DFT results

crystal; functional; remark; result
a-Hf₀.₈₅Al₀.₁₅OxNy (N/(N+O) = 0.22); r2SCAN meta-GGA; a learned potential made the glass; static k value 19.6
amorphous Si61Ca34Al5 oxynitride with 31% N; r2SCAN meta-GGA; a learned potential made the glass; static k value 9.13
a-Ga₀.₅₉In₀.₂₂Si₀.₁₉O₁.₅₉₅; r2SCAN meta-GGA; a learned potential made the glass; static k value 11.6
a-Zn₀.₃₂Al₀.₂₅In₀.₂₅Zr₀.₁₈O₁.₄₃; r2SCAN with HSE06's shift; a learned potential made the glass; real part of the refractive index at 633 nm 1.968